{"formula": "Si(100)-(2×1), with one H on each dimer atom versus methylated amorphous SiO2 (a model of SiOCH), with 2.8 Si-CH3 and 1.4 OH per nm²", "case": "initial uptake of SiH3(NSi2H6) with no inhibitor, partial pressure of the precursor: 10 Pa", "xc": "transition-state theory on r2SCAN+rVV10 (no better than guessing on published processes)", "remark": "this method missed its lab check on sticking probabilities; first steps on ideal surfaces, not a film's selectivity; one patch of a glass that a learned potential made; the slab may have a lower form; this approach missed its lab check on selectivity", "log10 of the uptake rate on hydrogen-terminated silicon relative to SiOCH at 150 °C": -10.4, "log10 of the uptake rate on hydrogen-terminated silicon relative to SiOCH at 250 °C": -8.4, "log10 of the uptake rate on hydrogen-terminated silicon relative to SiOCH at 350 °C": -7.0}